Calculated properties

Task: estimate the LAK ΔSCF on r2SCAN geometries result for an In atom (neighbours O at 2.13, 2.15, 2.22, 2.36 and 2.64 Å; H at 1.70 Å; nearest metal Zn at 2.87 Å; 1.7 Å from the defect) at interstitial H (charge -1; as H on metal; nearest metals In at 1.7 Å, Ga at 2.5 Å, Ga at 3.1 Å, Ga at 3.1 Å and In at 3.2 Å) in amorphous mixed oxide of indium, gallium and zinc in the atomic proportions 1:2:1 (remark: not checked against measurements; a learned potential made the glass; usually not the lowest form at this charge; without the cell's charged background, about 0.2 eV higher per unit of positive charge).
Answer: In 3d core-level binding energy shift relative to the In average in the defect-free film -0.26 eV

Task: estimate the PBEsol ΔSCF on r2SCAN+rVV10 geometries result for a C atom (in a molecule with no bond to the surface; bonded to 3 H and O; one of 2 alike) of intact adsorbed SiMe2(OMe)2 on α-cristobalite SiO2(101) surface with 4.9 single silanol groups per nm² (adsorbed at an areal density of 0.61/nm²) (remark: its lab check passed, but had no case like this).
Answer: C 1s binding energy (referenced to the vacuum level of the adsorbate-free surface, calibrated to one measured line) 291.99 eV

Q: What does ωB97X-D3(BJ) give for the transition state of the gas-phase ligand exchange Ru(CH3)Cp(CO)2 + AlCl3 → RuCpCl(CO)2 + Al(CH3)Cl2 (on the singlet potential energy surface)?
A: The length of the breaking Ru–C bond is 2.95 Å, the Mayer bond order of the scissile ruthenium–carbon bond is 0.14, the length of the breaking Al–Cl bond is 2.19 Å, the Mayer bond order of the scissile aluminum–chlorine bond is 0.85, the incipient Ru–Cl bond distance is 3.12 Å and the Mayer's bond order for the nascent ruthenium-chlorine bond is 0.19.

Task: estimate the LC-ωPBE-D3(BJ)/SMD//B3LYP-D4 result for H2SO5 oxidation of the Ge–Ge linkage of GeH(OH)2-GeH3 (a molecular model of germanium) in water (stepwise oxidation by 1 molar preassociated etchant with 3 added explicit waters) (remark: this method missed its lab check).
Answer: Gibbs energy change ΔG for forming the prereaction complex from the separated reactants at 25 °C 12.2 kJ mol⁻¹, G(TS1) − G(separated reactants) for Ge–O formation at 25 °C 34.3 kJ mol⁻¹, Gibbs free energy of the first intermediate (adduct) relative to the separated reactants at 25 °C 26.3 kJ mol⁻¹, ΔG of TS2 vs. separated reactants (H transfer, 25 °C) 32.1 kJ mol⁻¹, ΔG(separated reactants → adduct Int2) at 25 °C 26.7 kJ mol⁻¹ and Gibbs energy of the third transition state relative to the separated reactants (2 Ge-O bonds form, Ge-Ge breaks and O-O breaks, 25 °C) 121.2 kJ/mol

Q: What does RPBE//rev-vdW-DF2 give for the reaction AlH(N(CH3)2)2* → Al(N(CH3)2)2* + H* on Al-terminated NiAl(100)?
A: The transition-state energy relative to the adsorbed reactant is 0.48 eV and the apparent activation barrier, referenced to the gas-phase reactant is -1.47 eV.

Q: What does DFT (r2SCAN) give for PdSi (palladium monosilicide) (Pnma)?
A: The bulk density of states at the Fermi energy is 0.250 states/(eV atom).

Q: What does rev-vdW-DF2 give for interstitial fluorine just below the molybdenum (100) surface (energetically most favourable site 2.15–4.3 Å into the slab, at 1.3 F atoms per square nanometre)?
A: The maximum atomic displacement d_max in the host is 0.41 Å and the lattice distortion energy of the host is 2.07 eV.

Task: estimate the optB88-vdW//rev-vdW-DF2 result for SiCl3N(CH3)2 adsorbed on Ni/Si-terminated NiSi(010) (axes b < a < c) (remark: the same calculation in rev-vdW-DF2 missed its lab check on binding energies).
Answer: harmonic-oscillator adsorption free energy at 10 Pa, 200 °C 0.53 eV, harmonic-oscillator adsorption free energy at 10 Pa, 300 °C 0.80 eV and harmonic-oscillator adsorption free energy at 10 Pa, 400 °C 1.06 eV

Q: What does PBE0-D3(BJ) on r2SCAN+rVV10 geometries give for the reaction Ta-N + NH3 → Ta-NH2 + H-N of one molecule with one Ta-N bond in glassy Ta3N5 (reaction at one typical 2.08 Å bond, where the attacked Ta has 6 N ligands and the departing N binds 4 Ta at 99°, 103° and 110° to that bond) (remark: a learned potential made the glass)?
A: The calculated Γ-point band gap of the cell before the molecule is introduced is 3.05 eV.

Task: estimate the LAK on r2SCAN geometries result for a Ga atom (with a share of the trapped electrons; neighbours O at 1.86, 1.95 and 2.01 Å; nearest metal Zn at 2.42 Å; 1.7 Å from the defect) at an O vacancy with one H 2.3 Å away (charge -1; as H on metal; the missing O was bonded to 2 Ga and 1 Zn; the metals nearest to the vacant site are Zn at 1.2 Å, Ga at 1.7 Å, Ga at 2.5 Å, Ga at 3.0 Å and Ga at 3.1 Å) in amorphous gallium-zinc oxide (2:1 Ga:Zn) (remark: such values missed their lab check; a learned potential made the glass; metals trap two of the electrons).
Answer: gallium-71 quadrupolar coupling C_Q -34.2 MHz and EFG tensor asymmetry 0.29

Q: What does r2SCAN with half a core hole give for an O atom (neighbours Ga at 1.90 Å (which has 5 O), Ga at 1.98 Å (4 O), In at 2.11 Å (5 O), Zn at 2.20 Å (5 O); 2.47 Å from the defect) at an O vacancy (charge 0; the missing O was bonded to 2 In and 2 Ga; nearest metals Ga at 1.6 Å, In at 1.8 Å, In at 2.5 Å, Ga at 2.8 Å and Zn at 2.9 Å) in amorphous mixed oxide of indium, gallium and zinc in the atomic proportions 2:3:1 (remark: such values missed their lab check; a learned potential made the glass)?
A: The ΔE_onset (O K-edge XAS, relative to the same atom without the defect) is -0.65 eV and the shift of the intensity-weighted mean energy of the O K-edge absorption vs. the same atom with the defect absent is -0.57 eV.

Q: What does LAK with a full core hole on r2SCAN geometries give for an O atom (of a hydroxyl; neighbours Zn at 1.94 Å (which has 4 O), Zn at 2.05 Å (4 O), Zn at 2.07 Å (4 O); H at 1.003 Å; 1.0 Å from the defect) at interstitial H (charge +1; as a hydroxyl; nearest metals Zn at 2.4 Å, Zn at 2.4 Å, Zn at 2.6 Å, Zn at 2.8 Å and Zn at 2.8 Å) in amorphous Ga-Zn oxide (Ga:Zn = 1:5) (1 eV broadening, energy scale calibrated to ZnO's measured peak) (remark: such values missed their lab check; a learned potential made the glass; includes a lasting rearrangement of the glass)?
A: The E_onset (O K-edge, σ = 0.25 Mb) is 533.85 eV, the normalized first moment of the O K-edge XAS spectrum over 528–548 eV is 539.51 eV and the E_peak of the O K-edge absorption (single peak) is 539.2 eV.

Task: estimate the r2SCAN with HSE06 band edges result for a Si dopant on a Ga site in ordered Ga0.875Al0.125As (F-43m) (atomically ordered alloy, substitution at the 4a Wyckoff site, 4 neighbouring As atoms, average site–As distance 2.46 Å, atoms exchanged with the pure elements) (remark: not checked against measurements).
Answer: ΔHf (EF = E_VBM + Eg/2) 1.01 eV and most stable charge state with the Fermi level at midgap 1 e

Q: What does DD-PBE0 on HSE06 geometries give for a pair made of a Nb dopant on a Zr site and an O self-interstitial in monoclinic zirconium(IV) oxide (charge 0, spin 1/2, about C1 symmetry, nucleus: Zr with 8 O at 2.07 to 2.36 Å, 2.12 Å from the atom with the most spin) (remark: this charge is never the stable one; the isotropic part lacks core polarization)?
A: The ⁹¹Zr dipolar hyperfine term T (A∥ = a_iso + 2T) is 0.37 MHz.

Q: What does r2SCAN-D4/SMD//B3LYP-D4 with no outer waters give for the aqueous conversion of [Cu(C3H4N2)2(OH)(H2O)2]⁺ (square pyramidal, doublet, ligand bound by 2 ring N, protonated at ring N ×2) to [Cu(C3H4N2)2(OH)(H2O)]⁺ (square planar, doublet, ligand bound by 2 ring N, protonated at ring N ×2) (balanced by liquid water; ligand, in any protonation state: pyrazole) (remark: not checked against measurements)?
A: The standard free energy change ΔG° at 25 °C is 5.1 kJ mol⁻¹.

Q: What does HSE06 on r2SCAN geometries give for a Ga atom (bonded to 5 O; 3.56 Å from the defect) at an O vacancy holding one H (charge -1; as H on metal; the missing O was bonded to 4 Ga; nearest metals Ga at 1.4 Å, Ga at 1.8 Å, Ga at 2.3 Å, Ga at 2.5 Å and Ga at 3.3 Å) in amorphous indium-gallium oxide (1:5 In:Ga) (remark: such values missed their lab check; a learned potential made the glass; it may ionize in a larger cell; metals trap two of the electrons, and in HSE06 such forms are almost never as stable as charge +1; the sign means little, as η is near 1)?
A: The gallium-71 quadrupolar coupling C_Q is -23.8 MHz.

Task: estimate the PBEsol on HSE06 geometries result for interstitial Au in wurtzite GaN (P63mc) (charge +2, spin 1/2, about Cs symmetry, nucleus: Ga with 4 N at 1.88 to 2.22 Å, 1 Au at 2.33 Å and 3 Ga at 2.57 to 2.73 Å, part of the defect, 3.54 Å from the atom with the most spin).
Answer: ⁶⁹Ga quadrupole coupling constant -47.3 MHz and spin density integrated over the atom's Voronoi cell 0.001 electrons

Q: What does harmonic transition-state theory on RPBE//rev-vdW-DF2 give for the reaction CH* → C* + H* on Si-terminated HfSi(210) (axes b < c < a) (remark: the surface itself rearranges)?
A: The base-10 logarithm of the per-site reverse rate constant in s⁻¹ at 300 °C and unit coverages is 6.6.

Q: What does ωB97M-V//ωB97X-D3(BJ) give for the gas-phase dissociative electron attachment e⁻ + Co(vtms)(CO)(NO) → Co(vtms)(CO) + NO⁻ (vtms: vinyltrimethylsilane) (remark: not checked against measurements; spin-contaminated)?
A: The thermochemical threshold at 0 K is 1.61 eV.

Task: estimate the RPBE on r2SCAN geometries result for an Ag dopant on an Al site in IrAl (Pm-3m) (remark: not checked against measurements; may not be converged with the cell's size).
Answer: Ag impurity formation energy, referenced to bulk Ag and bulk Al 2.42 eV

Task: estimate the PBEsol on r2SCAN geometries result for Au diffusion by exchange with a vacancy in IrSi (iridium monosilicide) (Pnma) (Si-site species + V_Si pair, cell setting b < a < c, chemical-potential range cut off by elemental precipitation or spontaneous vacancies, stability against other compounds not imposed) (remark: the same calculation in r2SCAN missed its lab check; diffusion in real samples may be far faster).
Answer: diffusion activation energy at the equilibrium vacancy concentration under Ir-rich conditions 2.76 eV and diffusion activation energy at the equilibrium vacancy concentration under Si-rich conditions 4.22 eV

Q: What does PBEsol ΔSCF on r2SCAN+rVV10 geometries give for an S atom (in CH3O3S; bonded to 3 O and C) of reacted MeSO3H (split into CH3O3S (on Ti) and H (on O)) on hydroxylated anatase TiO2(001), with 4.7 terminal OH per nm² (coverage 0.78 per nm²) (remark: not checked against measurements; the real surface's full reconstruction is left out; other products may be lower)?
A: The S 2p3/2 XPS chemical shift vs. gas-phase CH3SO3H (S bonded to 3 O and C) is -0.77 eV.

Q: What does r2SCAN+rVV10 give for the reaction O-H* + YCp3 → O-Y(C5H5)2* + CpH (first ligand exchange) on hydroxylated bixbyite Y2O3(111), with 3.1 bridging OH per nm² (1.94 nm² cell)?
A: The d(H–C) at the TS (bond formed) is 1.27 Å, the d(Y–O) at the TS (bond formed) is 3.52 Å, the TS bond length of the O–H bond that is cleaved is 1.42 Å, the length of the shortest of 5 scissile Y–C bonds in the TS geometry is 3.02 Å, the length of the longest of 5 scissile Y–C bonds in the TS geometry is 4.40 Å and the lower bound on the TS imaginary frequency is 689 cm⁻¹.

Task: estimate the HISS result for interstitial H near the HfO2/GaN(0001) interface (1.2 Å into the GaN from interface 1, the Ga face, (0001), of GaN against HfO2, bonded to 1 N at charge +1, bonded to 1 Ga + 1 Hf at charge -1, Fermi level at the VBM of GaN, against H2 molecules) (remark: one site in one model; its depth differs with its charge; not checked against measurements).
Answer: E_form(q = -1) 3.43 eV